DFT results

According to optB88-vdW//rev-vdW-DF2, the (102) surface of WSi2 in I4/mmm (outer planes as cut: Si/Si/W/Si at depths of 0.0/0.4/0.8/1.2 Å, axes: 3.2 × 3.2 × 7.9 Å) (remark: not checked against measurements) has a surface formation energy (at mid-range chemical potentials) of 2.46 J/m^2.

According to harmonic transition-state theory on rev-vdW-DF2, dissociation of adsorbed NbH₂ into NbH* and H* on Si-terminated NbSi₂(10-12) (remark: this method missed its lab check on barriers; the surface itself rearranges) has a base-10 logarithm of the forward reaction rate constant in s⁻¹ at 200 °C of 8.6, a base-10 logarithm of the forward reaction rate constant in s⁻¹ at 300 °C of 9.4, a base-10 logarithm of the forward reaction rate constant in s⁻¹ at 400 °C of 10.0 and a lg(k_rev/s⁻¹) at 300 °C, site-normalised, unit coverages of 9.8.

At the ωB97M-V with measured sublimation enthalpies and rev-vdW-DF2's formation energy of the solid level, the reaction Sc(acac)3(g) + 3 [AlI3]2(g) + 6 H2(g) → Al3Sc(s) + 3 Al(acac)I2(g) + 12 HI(g) (acac: acetylacetonate) (remark: this method missed its lab check) shows a 298 K reaction enthalpy of 11.72 eV.

According to r2SCAN+rVV10//rev-vdW-DF2, the reaction HF* + O* → OH* + F* on Mo(110) (remark: the same calculation in rev-vdW-DF2 missed its lab check; the top lies below the separated reactants or products) has an activation energy relative to the separately adsorbed reactants of -0.05 eV.

According to B2GP-PLYP-D3(BJ)//ωB97X-D3(BJ), the gas-phase dissociative electron attachment e⁻ + AsEt3 → AsEt2⁻ + C2H5 (remark: not checked against measurements) has a thermodynamic threshold (T = 0 K) of 1.83 eV.

According to TASK, oxygen-vacancy–nitrogen complex near the interface of an amorphous HfO₂ film on amorphous InGa₃Zn₂O₈ (0.7 Å into the amorphous InGa3Zn2O8 from interface 1) (remark: one site in one model; includes a wider rearrangement of the stack; the same calculation in HSE06 missed its lab check) has a Fermi level above the amorphous InGa₃Zn₂O₈ VBM at which charge states +4 and +3 have equal formation energy of 1.30 eV and a Fermi level above the amorphous InGa₃Zn₂O₈ VBM at which charge states +3 and +2 have equal formation energy of 1.67 eV.

According to DFT-HSE06, interstitial Zr in diamond cubic Si (charge +1, spin 3/2, about Td symmetry, nucleus: Si with 4 Si at 2.35 to 2.36 Å, 6.1 Å from the atom with the most spin, mean of 24 alike) (remark: the isotropic part lacks core polarization) has a smallest-magnitude principal value of the ²⁹Si hyperfine tensor of -2.17 MHz, an intermediate-magnitude principal value of the ²⁹Si hyperfine tensor of -2.32 MHz and a ²⁹Si principal hyperfine coupling constant of largest magnitude of -3.06 MHz.

According to r2SCAN+rVV10, Y/Nb co-doped tetragonal ZrO₂ (P42/nmc) with 12.5% Y and 12.5% Nb on the cation sites (stress-free, one quasi-random Zr24Y4Nb4O64 cell) (remark: not checked against measurements) has a shortest pseudocubic lattice parameter of 5.108 angstrom, an intermediate pseudocubic lattice constant of 5.124 angstrom and a longest pseudocubic lattice parameter of 5.198 angstrom.

At the r2SCAN on HSE06 geometries level, P on N's site next to interstitial H in wurtzite GaN in P63mc (charge 0, spin 1/2, about Cs symmetry, nucleus: Ga with 3 N at 1.92 to 1.94 Å, 1 H at 2.09 Å and 1 P at 2.24 Å, 2.09 Å from the atom with the most spin) (remark: this charge is never the stable one; the isotropic part lacks core polarization; in a test radical the isotropic part was over 25% off the all-electron value) shows an A_iso(⁶⁹Ga) of 146 MHz and a dipolar hyperfine coupling T(⁶⁹Ga) (A∥ = A_iso + 2T) of 11.7 MHz.

According to HSE06 (relaxed in HSE06), chlorine substituting for oxygen in amorphous indium gallium zinc oxide (In:Ga:Zn = 3:1:1) (at an O site originally bonded to In at 2.06 Å, In at 2.06 Å, In at 2.17 Å, Fermi level at the conduction band minimum, against ½Cl2 and ½O2) (remark: a learned potential made the glass; not checked against measurements; one site in one model; includes a lasting rearrangement of the glass) has an E^f (q = -1) of 2.14 eV.

At the r2SCAN+rVV10 level, an isolated slab with 2 metal-atom layers built from bulk ferroelectric Pca21 Hf₀.₅Zr₀.₅O₂ in the (100) orientation (polar axis c, Hf and Zr in alternate planes, with 2 H2O taken up on each face per 26 Å² cell) (remark: not checked against measurements) shows an in-plane surface stress τ in the direction of the 5.04 Å cell vector (positive in tension) of 0.74 N/m, a surface stress σs perpendicular to the 5.04 Å cell vector (negative if compressive) of -1.09 N/m and a shear surface stress abs(f12) (axis 1 along the 5.04 Å lattice vector) of 1.20 N/m.

According to scalar-relativistic r2SCAN, the Ru–Bi pair (neutral atoms, isolated) (lowest electronic state found, the interaction energy over the bare nuclei's repulsion) (remark: not checked against measurements) has a ratio of the interatomic potential to the unscreened nuclear Coulomb repulsion at 0.4 Å of 0.0623, a ratio of the interatomic potential to the unscreened nuclear Coulomb repulsion at 0.45 Å of 0.0490, a ratio of the interatomic potential to the unscreened nuclear Coulomb repulsion at 0.5 Å of 0.0392, a ratio of the interatomic potential to the unscreened nuclear Coulomb repulsion at 0.6 Å of 0.0263, a ratio of the interatomic potential to the unscreened nuclear Coulomb repulsion at 0.7 Å of 0.0178 and a ratio of the interatomic potential to the unscreened nuclear Coulomb repulsion at 0.8 Å of 0.0121.

At the PBE0-D3(BJ)//ωB97X-D3(BJ) level, cleavage of the CHCl–Br bond in gas-phase CHClBr (remark: not checked against measurements; a ground state's spin is unsure) shows a bond dissociation energy (BDE) at 0 K of 3.27 eV.

According to ωB97X-D3(BJ), gaseous GeMe3(NH2)⁺ (doublet, cation of: aminotrimethylgermane) has a Hirshfeld charge of the germanium atom of 0.52 e, a least positive Hirshfeld charge on one methyl ligand of 0.02 e, a most positive Hirshfeld charge of an individual coordinated methyl group of 0.03 e, a stockholder (Hirshfeld) charge on the amido ligand of 0.40 e, a Hirshfeld spin population ρ_spin(Ge) of 0.03 and a minimum stockholder (Hirshfeld) spin population summed over the atoms of one methyl ligand of 0.01.

At the r2SCAN+rVV10 level, a wurtzite-phase ZnO (0001) layer between two grounded Ta-terminated TaN (111) contacts (8 cation planes thick, rock-salt TaN strained to fit the film, single domain) (remark: not checked against measurements; an interface reacted; sensitive to the k-mesh; carriers spilled into the film in r2SCAN+rVV10, so barriers and fields reflect a pinned band edge, not the interface) shows an out-of-plane E-field in the film (negative if depolarizing) of 0.0 MV/cm.

At the r2SCAN+rVV10 on rescaled rev-vdW-DF2 geometries level, one In atom filling a single Ir vacancy 0.8 Å beneath the Si-terminated (011) facet of IrSi (axes b < a < c, In relaxes off the site) (remark: the same calculation in rev-vdW-DF2 missed its lab check on pure metals) shows a formation energy of substitutional In at the Ir site relative to InH₃(g) − 3/2 H₂(g) and Ir(s) of -1.54 eV.

According to LAK, substitutional O at the N site in an amorphous HfO₂ stack between TaN(001) electrodes with 4.8 extra O/nm² (4.4 Å inside the electrode from interface 1, at a site bonded to 6 Ta, 8.0×10¹³ per cm²) (remark: one site in one model) has a Bader partial charge of O of -1.46 e.

According to binary-encounter-Bethe (BEB) theory on Hartree-Fock orbitals with an ωB97M-V threshold, gaseous AlEt2Cl (name: chlorodiethylaluminium) (remark: not checked against measurements) has an electron-impact ionization rate constant (Maxwellian EEDF, Te = 2 eV) of 3.5e-16 m³/s, an electron-impact ionization rate constant (Maxwellian EEDF, Te = 3 eV) of 3.1e-15 m³/s, an electron-impact ionization rate constant (Maxwellian EEDF, Te = 5 eV) of 2.2e-14 m³/s and an electron-impact ionization rate constant (Maxwellian EEDF, Te = 10 eV) of 1.2e-13 m³/s.

At the transition-state theory on HSE06-D3(BJ)//r2SCAN+rVV10 with a CCSD(T) cluster correction level, the reaction O-H* + InMe3 → O-InMe2* + CH4 (first ligand exchange) on a-SiO₂ (4.1 OH/nm²) (1.45 nm² cell) (remark: r2SCAN+rVV10 missed its lab check on barriers; one patch of a glass that a learned potential made) shows a log10(r/s⁻¹) per free site from the gas at 1 Torr and 400 °C of 4.0, a decadic logarithm of the unimolecular rate constant (s⁻¹) for reaction of the adsorbed complex at 100 °C of 9.4, a decadic logarithm of the unimolecular rate constant (s⁻¹) for reaction of the adsorbed complex at 200 °C of 10.1, a decadic logarithm of the unimolecular rate constant (s⁻¹) for reaction of the adsorbed complex at 300 °C of 10.5 and a decadic logarithm of the unimolecular rate constant (s⁻¹) for reaction of the adsorbed complex at 400 °C of 10.9.

According to r2SCAN ΔSCF on r2SCAN+rVV10 geometries, an I atom (bonded to C, and to 3 Ru of the surface) of intact adsorbed EtI on bare Ru(0001) surface (coverage 0.99 per nm²) (remark: not checked against measurements; at best metastable, as a reacted form is lower) has a core-level I 3d5/2 binding-energy shift (relative to I bonded to C in gaseous EtI, after adding the adsorbate-free surface's work function) of -0.62 eV, an initial-state part of the I 3d5/2 shift (relative to I bonded to C in gaseous EtI, after adding the adsorbate-free surface's work function) of 2.71 eV and a final-state (screening) part of the I 3d5/2 shift (relative to I bonded to C in gaseous EtI, after adding the adsorbate-free surface's work function) of -3.33 eV.

At the PBE0-D3(BJ) level, gaseous Ag(hfac)(C2H4) (hfac: hexafluoroacetylacetonato) shows a total dipole moment of 5.73 D, a HOMO eigenvalue of -7.29 eV, a theoretical HOMO-LUMO separation of 5.18 eV, an E_ZPE of 316.3 kJ mol⁻¹, an entropy at 298 K and standard pressure of 550 J/(mol K) and an ω of the strongest IR band (harmonic) of 1188 cm-1.

At the LC-ωPBE-D3(BJ)/SMD//B3LYP-D4 with no outer waters level, the aqueous equilibrium [La(H2O)9]³⁺ + Cl⁻ ⇌ [LaCl(H2O)7]²⁺ + 2 H2O (remark: the same calculation in ωB97M-V/SMD missed its lab check; the method's mean absolute error on like measurements is 8.8 log units) shows a log10 of the complex formation constant at 25 °C of 5.1.

According to DLPNO-CCSD(T)/CBS//B3LYP-D4 plus ωB97M-V/SMD solvation, the aqueous cleavage of the Si-H bond of SiH(SiH3)2-H (a cluster model of silicon) by OH⁻ (1 further explicit water, etchant at 1 mol/L, associative path) (remark: this method missed its lab check; with so few waters the separated reactants lie too high, so the etchant seems too reactive) has a G_rel of the reactant complex (RC) at 25 °C, with the infinitely separated reactants set to zero of 26.9 kJ mol⁻¹, a G(TS1) − G(separated reactants) for Si–O formation at 25 °C of 40.2 kJ mol⁻¹, a ΔG of the adduct intermediate with respect to the separate reactants at 25 °C of 11.5 kJ mol⁻¹, a Gibbs free energy of TS2 (Si–H bond cleavage with H transfer) relative to the separated reactants at 25 °C of 50.6 kJ mol⁻¹ and a Gibbs energy ΔG of the post-reactive complex relative to the reactants at infinite separation (25 °C) of -63.6 kJ mol⁻¹.

At the DFT-r2SCAN level, Ga₂O₃ in C2/m (β-gallia-type structure, axes b < c < a, β = 104°, in biaxial tension in (010), equal strains in the plane, free along its normal) (remark: past the first instability in r2SCAN) shows a true stress averaged over the two in-plane directions at ε_biax = 8% of 22.5 GPa, a true stress averaged over the two in-plane directions at ε_biax = 8.5% of 22.8 GPa, a true stress averaged over the two in-plane directions at ε_biax = 9% of 23.0 GPa, a true stress averaged over the two in-plane directions at ε_biax = 10% of 22.8 GPa, a true stress averaged over the two in-plane directions at ε_biax = 11% of 22.4 GPa and a true stress averaged over the two in-plane directions at ε_biax = 12% of 22.7 GPa.

At the r2SCAN+rVV10 level, aniline adsorbed on bare CoSi2(111), ending in a Si-Co-Si trilayer (coverage 0.91 per nm², intact) shows a d_min(N_ads-Si_surf) of 1.99 angstrom, a largest change in C-N bond length on adsorption of 0.063 angstrom, a largest change in N-H bond length on adsorption of 0.014 angstrom and a largest change in carbon-carbon bond length on adsorption of -0.012 angstrom.

At the DFT-r2SCAN level, an O atom (bonded to 2 In and 1 Ga; 3.06 Å from the defect) at an O vacancy holding one H (charge -1; as H on metal; the missing O was bonded to 2 In and 2 Ga; nearest metals Ga at 2.0 Å, In at 2.1 Å, In at 2.2 Å, Ga at 2.2 Å and In at 3.5 Å) in amorphous oxide with a metal composition of In:Ga:Zn = 3:2:1 (remark: not checked against measurements; a learned potential made the glass; metals trap two of the electrons, and in HSE06 such forms are almost never as stable as charge +1; without the cell's charged background, about 0.2 eV higher per unit of positive charge; with the core hole its sign may differ) shows an initial-state O 1s core-level shift (CLS) from the mean O binding energy in the defect-free film of -0.16 eV and an initial-state contribution to the O 1s binding energy shift, referenced to the same atom with no defect present of -0.05 eV.

According to DFT-r2SCAN, atomic oxygen on cubic fluorite AuAl₂(110) at a coverage of one adatom per cell (153 Å² surface cell) (remark: not checked against measurements; the bare face reconstructs in this cell) has a k∥-conserving fraction of electron reflection of 0.74 and a share of reflected electrons that change band of 0.23.

According to rev-vdW-DF2, *AlF₂I → *AlF₂ + *I on the Al/Ni-terminated NiAl(110) facet (remark: this method missed its lab check; a bond is so stretched that an adsorbate may be little more than its pieces) has an activation barrier relative to the adsorbed reactant of 0.15 eV.

At the r2SCAN-D4//ωB97X-D3(BJ) level, dissociative electron capture by gaseous RuCl₂Br₂ to give RuClBr₂ + Cl⁻ (remark: not checked against measurements) shows a thermodynamic threshold (T = 0 K) of -0.91 eV.

At the DFT-r2SCAN level, TaN in P-6m2 (WC-type structure, in compression along [2-1-10], other stresses relaxed) shows a transverse strain along [0001] at 12% compressive strain of 2.0 %, a transverse strain along [0001] at 14% compressive strain of 2.4 %, a transverse strain along [0001] at 16% compressive strain of 2.9 %, a transverse strain along [0001] at 18% compressive strain of 3.3 % and a transverse strain along [0001] at 20% compressive strain of 3.9 %.

According to CCSD(T)//PBE0-D3(BJ), the gas-phase reaction Sc(iBu)3 → ScH(iBu)2 + Me2C=CH2 (remark: not checked against measurements) has a reaction enthalpy at 298 K of 107.3 kJ mol⁻¹.

According to r2SCAN+rVV10, the reaction Al-O + H2O → Al-OH + H-O of one molecule with one Al-O bond in amorphous Al₂O₃ network (at one 1.95 Å bond picked as typical, with the attacked Al bonded to 5 O, and the leaving O to 3 Al at angles of 98° and 121° to the bond) (remark: this method missed its lab check on reaction energies; a learned potential made the glass; other bonds change too; the search is unsure in glasses with a metal; includes a lasting rearrangement of the glass) has a reaction free energy (25 °C, 1 bar of each gas) of 1.45 eV, a reaction free energy (400 °C, 1 bar of each gas) of 2.13 eV and a reaction free energy (900 °C, 1 bar of each gas) of 3.01 eV.